DFT results

rhombohedral Ra₂AsI (space group #166) | OFR2 (remark: doubtful: it includes the strain energy of another functional's geometry) | E_form: -1.57 eV atom⁻¹
rhombohedral Al₃InP₂As₂ (space group #160) | r²SCAN | E_form: -0.59 eV atom⁻¹
orthorhombic Bi₂SnBa (space group #63) | r²SCAN | E_form: -0.47 eV atom⁻¹
Sr2Li2CuAgO4 (space group C2) | SevenNet-0 (machine-learned potential) | E_form: -1.65 eV atom⁻¹
cubic Tl₂GeF₆ (space group #225) | GGA-PBEsol | E_form: -2.24 eV atom⁻¹
rhombohedral SnMnTl₂Cl₆ (space group #148) | HSE (remark: not the ground state; doubtful: it includes the strain energy of another functional's geometry) | E_form: -1.21 eV atom⁻¹
triclinic Pb₄Mg₄TeS₃Se₄ (space group #1) | GGA-PBEsol | E_form: -0.85 eV atom⁻¹
monoclinic Pt₄Cd₄SiGe₃ (space group #6) | r²SCAN | E_form: -0.35 eV atom⁻¹
tetragonal GaAuSr₄ (space group #123) | rMS-RPBEl (remark: doubtful: it includes the strain energy of another functional's geometry) | E_form: -0.33 eV atom⁻¹
AgF2H (space group R-3m) | GGA-PBEsol | E_form: -1.27 eV atom⁻¹
rhombohedral AgTi₃S₆ (space group #148) | HSE (remark: doubtful: it includes the strain energy of another functional's geometry) | E_form: -1.31 eV atom⁻¹
Ag8In (space group I4/mmm) | HSE (remark: doubtful: it includes the strain energy of another functional's geometry) | E_form: -0.03 eV atom⁻¹
LaAuSi (space group P-6m2) | r²SCAN+D3(BJ) (remark: doubtful: it includes the strain energy of another functional's geometry) | E_form: -0.94 eV atom⁻¹
tetragonal Sc₄AsP₂Se (space group #123) | r²SCAN | E_form: -1.76 eV atom⁻¹
hexagonal Ag₆PtNi₃Y₆ (space group #174) | SevenNet-0 (machine-learned potential) | E_form: -0.50 eV atom⁻¹
monoclinic BiScS₃ (space group #11) | PET-OMat-S (machine-learned potential) | E_form: -1.11 eV atom⁻¹